DFT results

| Compound | Case | Theory | Remark | Result |
|---|---|---|---|---|
| Mn at the Σ11 (332)[1-10] symmetric tilt grain boundary in fcc Cu | substituting for Cu 3.6 Å from the boundary plane, one solute atom per 1.20 nm² | r2SCAN meta-GGA | this method missed its lab check | solute segregation energy, referenced to a substitutional site in bulk Cu (negative values favour segregation) -0.09 eV |
| In segregant at the coincidence interface between Cu(111) and β-Si3N4(0001) | A = 0.50 nm² per solute, coincidence lattice of 9:1 surface meshes, azimuthal rotation 0°, Si3N4 strained by -0.3% and -0.3% | RPBE | not checked against measurements; an idealized interface, with no sites tried inside the Si3N4 | minimum segregation energy over all sites, relative to a substitutional site in bulk Cu (negative if bound) -0.42 eV |